DFT results

GdPdAuIn (P4/nmm) by r²SCAN => mass density 11.63 g/cm^3, cohesive energy (E_coh) 4.25 eV per atom, density of states at the Fermi level 0.52 per eV per atom
HoPaO4 (P4/mmm, tetragonal) by r²SCAN => mass density 9.99 g/cm^3
Tl2MnGeSe4 (I-42m, tetragonal) by r2SCAN+rVV10 => net magnetic moment μ 0.00 μB/atom
RaCoO3 (P63/mmc) by r2SCAN+U => E_f -1.90 eV per atom
AuTe2Br (Cmcm) by HSE => calculated E_gap 0.25 eV
Li2CeAs2 (P-3m1, trigonal) by r²SCAN => net magnetic moment μ 0.00 μB/atom
Y5Co2Zn4 (P2/m, monoclinic) by r²SCAN => net magnetic moment μ 0.12 μB/atom
VWNi6 (P4/mmm) by r²SCAN => shear modulus μ 112 GPa, Young's modulus E 291 GPa
Sc3RhO6 (R-3, rhombohedral) by r2SCAN+rVV10 => energy above the convex hull of competing phases 11 meV per atom
NbNS4 (P-1, triclinic) by r2SCAN+rVV10 => E_f -0.61 eV per atom
Ba2ScPaO6 (C2/m, monoclinic) by r²SCAN => net magnetic moment μ 0.00 μB/atom
Mg3BN3 (Cmcm, orthorhombic) by r²SCAN => mass density 2.97 g/cm^3, cohesive energy (E_coh) 4.60 eV per atom; vs lab value: Mg3BN3 (tetragonal, high-pressure phase): density 2.75 g/cm³